Calculated properties

According to r2SCAN+rVV10, Ag2SnSbTe4 in P2/m has an energy of formation of -0.16 eV/atom.
At the r²SCAN level, monoclinic Ti4Nb2Al3C3 in C2/c shows an energy of formation of -0.74 eV/atom.
At the r²SCAN level, orthorhombic Y2HfNiCu2Al3 in Amm2 shows an energy of formation of -0.50 eV/atom.
According to r²SCAN, cubic MgNi6ZnN2 in Fm-3m has an energy of formation of -0.18 eV/atom.
At the r²SCAN level, tetragonal Zr5NiSb9 in P4/n shows an energy of formation of -0.64 eV/atom.
At the r²SCAN level, tetragonal Ba2PtAg3In4 in P-4m2 shows an energy of formation of -0.45 eV/atom.
At the r²SCAN level, rhombohedral K4Sc3PaS8 in R-3m shows an energy of formation of -1.95 eV/atom.
At the r²SCAN level, K2SmMoO4(PO4) in Ibca shows an energy of formation of -2.75 eV/atom.